{"compound": "hydroxylated β-Ga2O3(010) at a terminal OH coverage of 5.8 nm⁻² and a bridging OH coverage of 5.8 nm⁻²", "system": "Zn atom (in HOZn; bonded to O, and to 3 O of the surface) of the adsorbed product of the step O-ZnEt* + H2O → O-Zn(OH)* + C2H6 (earlier: ZnEt2 binds at O-H and loses Et as C2H6), areal coverage of 0.73 per square nanometer", "method": "r²SCAN+rVV10", "remark": "the product may have lower forms", "Zn–O bond length [angstrom]": 1.94, "minimum Zn–O bond distance to the substrate [angstrom]": 1.89, "longest Zn–O(surf) bond length [angstrom]": 2.01, "height along the surface normal, measured from the adsorbate-free slab's topmost heavy atom [angstrom]": -0.2}